Task: estimate the PET-MAD-S 1.6 (machine-learned potential) result for Al1 In1 K2 Sb2 (space group Cm).
Answer: bulk modulus 23 GPa

Q: What does GGA-PBEsol give for Cu2 Lu1 O2 Sc1 Se2 (space group P4mm)?
A: The bulk modulus is 98 GPa.

Task: estimate the MACE-MPA-0 (machine-learned potential) result for Al1 As1 Ba2 Sn1 (space group P21/m).
Answer: bulk modulus 24 GPa

Task: estimate the HSE result for Au7Li (space group I4/mmm).
Answer: bulk modulus 129 GPa

Task: estimate the MACE-MPA-0 (machine-learned potential) result for Ge6 Ni6 Zr1 (space group P6/mmm).
Answer: bulk modulus 149 GPa

Q: What does DFT-LDA give for Fe2PtMnNi4 (space group P4/mmm)?
A: The bulk modulus is 211 GPa.

Task: estimate the GGA-PBEsol result for S1 Sb1 Sc2 (space group R-3m).
Answer: bulk modulus 87 GPa

Task: estimate the PET-OMAD-S (machine-learned potential) result for Al1 V3 (space group Cmcm).
Answer: bulk modulus 156 GPa

Q: What does PET-OMat-S (machine-learned potential) give for Ga1 Hf4 N2 Sc1 (space group P-6m2)?
A: The bulk modulus is 130 GPa.

Q: What does PET-OMat-S+D3(BJ) (machine-learned potential) give for ordered AlP0.75As0.25 (space group R3m)?
A: The bulk modulus is 84 GPa.

Q: What does MACE-MPA-0 (machine-learned potential) give for Mo1 O6 V2 (space group P-31m)?
A: The bulk modulus is 172 GPa.

Task: estimate the PET-OMat-S (machine-learned potential) result for Co5 Lu1 (space group P6/mmm).
Answer: bulk modulus 129 GPa